[DFT (PBE)] L21 LuAu2In, gallium atom occupying an indium lattice site (GaIn), 1 in 8: near-Fermi-level density of states (DOS, window half-width ≈ 0.4 eV) = 0.371 states/eV per atom
[DFT (PBE)] AlCu (space group P-1): near-Fermi-level density of states (DOS, window half-width ≈ 0.4 eV) = 0.213 states/eV per atom
[DFT (PBEsol)] Ti3CN2 (space group Immm): near-Fermi-level density of states (DOS, window half-width ≈ 0.4 eV) = 0.337 states/eV per atom
[PW91] ZrTiNi8As4 (space group Cmmm): near-Fermi-level density of states (DOS, window half-width ≈ 0.4 eV) = 0.761 states/eV per atom
[DFT (PBEsol)] Co3NiSi8 (space group Pm-3m), neutral Si vacancy, 24-atom cell: near-Fermi-level density of states (DOS, window half-width ≈ 0.4 eV) = 0.384 states/eV per atom
[PBE+D3(BJ)] TaWS2Se2 (space group P3m1): near-Fermi-level density of states (DOS, window half-width ≈ 0.4 eV) = 0.352 states/eV per atom
[DFT (PBE)] HfTi3Si8 (space group Amm2), indium atom occupying a silicon lattice site (InSi) (next to 2 Hf, 6 Si and 4 Ti), 4.17% In: near-Fermi-level density of states (DOS, window half-width ≈ 0.4 eV) = 0.291 states/eV per atom
[DFT (PBEsol)] RuCuAl4 (space group I422), gallium atom occupying an aluminum lattice site (GaAl), 1 in 16: near-Fermi-level density of states (DOS, window half-width ≈ 0.4 eV) = 0.490 states/eV per atom
[DFT (r2SCAN)] rock-salt thorium mononitride (space group Fm-3m): near-Fermi-level density of states (DOS, window half-width ≈ 0.4 eV) = 0.443 states/eV per atom
[PBE+SOC] HfTi3N4 (space group Cmmm), zirconium atom occupying a titanium lattice site (ZrTi) (site 2 of 2), under +1% of biaxial strain in the (001) plane ({110} on the underlying cubic axes), 16.7% Zr: near-Fermi-level density of states (DOS, window half-width ≈ 0.4 eV) = 0.402 states/eV per atom
[r2SCAN+rVV10] Sn2Ge5Si (space group R3m), neutral Ge-on-Sn antisite (next to 4 Ge), 32-atom cell: near-Fermi-level density of states (DOS, window half-width ≈ 0.4 eV) = 0.059 states/eV per atom
[DFT-LDA] TaRu2Al (space group P4/mmm), silver atom occupying a ruthenium lattice site (AgRu), 1 in 16 (remark: doubtful: the average over energy may be far from the value at the Fermi level itself, and can even change the other way): near-Fermi-level density of states (DOS, window half-width ≈ 0.4 eV) = 0.333 states/eV per atom